- Al7Ba2Ge (P-4m2), Si_Al (site 3 of 5), 1 out of 28: r²SCAN mean density of states in a window of roughly ±0.4 eV centred on EF 0.252 states/eV per atom
- GaV2C MAX phase, Al_Ga, 1 out of 8: LDA mean density of states in a window of roughly ±0.4 eV centred on EF 0.580 states/eV per atom
- Cu3Au (I4/mmm), neutral V_Au, supercell of 32 atoms: HSE12s mean density of states in a window of roughly ±0.4 eV centred on EF 0.234 states/eV per atom
- Al3NiPd2Zr3 (P-62m): TPSS mean density of states in a window of roughly ±0.4 eV centred on EF 0.566 states/eV per atom
- Pd2ZrSb (P6_3/mmc), Ge_Sb, 1 out of 8: PBEsol mean density of states in a window of roughly ±0.4 eV centred on EF 0.545 states/eV per atom
- PtCo5Fe2 (R3m), Al_Co (next to 6 Co and 6 Fe), 20% Al doping: PBEsol mean density of states in a window of roughly ±0.4 eV centred on EF 1.112 states/eV per atom, spin polarization around the Fermi energy -33.68 %, total spin moment per cell 9.657 Bohr magnetons, highest spin magnetic moment among all atomic sites 1.768 Bohr magnetons
- WRh5 (P-62m), neutral Rh-on-W antisite, 36-atom cell: r²SCAN mean density of states in a window of roughly ±0.4 eV centred on EF 1.074 states/eV per atom
- Co3Y2Ge (R-3m), Zr_Y, 1 out of 8: r²SCAN mean density of states in a window of roughly ±0.4 eV centred on EF 0.996 states/eV per atom
- Ca2YCu4Ge4 (C2/m), Hf substituting for Ca, 1 in 6: r2SCAN+rVV10 mean density of states in a window of roughly ±0.4 eV centred on EF 0.328 states/eV per atom
- Ga6Co5 (C2/m), neutral Co_Ga (12-fold site), supercell of 33 atoms: PBEsol mean density of states in a window of roughly ±0.4 eV centred on EF 0.642 states/eV per atom, spin polarization around the Fermi energy -14.15 %, total spin moment per cell 2.749 Bohr magnetons, highest spin magnetic moment among all atomic sites 1.568 Bohr magnetons
- Cu4LaP3 (P4/mmm), neutral V_Cu, supercell of 32 atoms: PBEsol mean density of states in a window of roughly ±0.4 eV centred on EF 0.365 states/eV per atom
- Zn4YCa (Immm), neutral V_Ca, supercell of 24 atoms: vdW-DF-cx mean density of states in a window of roughly ±0.4 eV centred on EF 0.650 states/eV per atom
- GeSbTe3, S_Te (next to 1 Ge and 2 Sb) in a sheet, 4.17% S doping: PBEsol mean density of states in a window of roughly ±0.4 eV centred on EF 0.465 states/eV per atom
- MoTa2Si2C5 (P3m1): r2SCAN-L mean density of states in a window of roughly ±0.4 eV centred on EF 0.428 states/eV per atom
- GaAu6Mg5 (C2/m), neutral Ga_Mg (next to 8 Au, 2 Ga and 4 Mg), supercell of 24 atoms: HSE06 (remark: doubtful) mean density of states in a window of roughly ±0.4 eV centred on EF 0.265 states/eV per atom
- Mn2SrSiGe (Cmcm): r²SCAN mean density of states in a window of roughly ±0.4 eV centred on EF 0.413 states/eV per atom, spin polarization around the Fermi energy -4.62 %, G_Hill 50.98 GPa, Hill-averaged Young's modulus 120.7 GPa, highest spin magnetic moment among all atomic sites 3.965 Bohr magnetons, ΔE_mix vs. I4/mmm SrMn2Ge2 and I4/mmm SrMn2Si2 0.588 meV per atom